Calculated properties

We ran r²SCAN on r²SCAN+rVV10 geometries on a surface O atom (bonded to H and Si, and to Al of the adsorbate; donating an H bond to O; 0.1 Å below the adsorbate-free surface's top heavy atom) beside the adsorbed product of the step O-H* + AlCl3 → O-AlCl2* + HCl on α-cristobalite SiO2 (101) with silanol number αOH = 4.9 nm⁻² (single silanols) (at a coverage of 0.61/nm²) (remark: the product may have lower forms) and found that its Q_Bader of O (ground state) is -1.53 e and its Q_Bader of O (final state, incl. core-hole charge) is -0.93 e.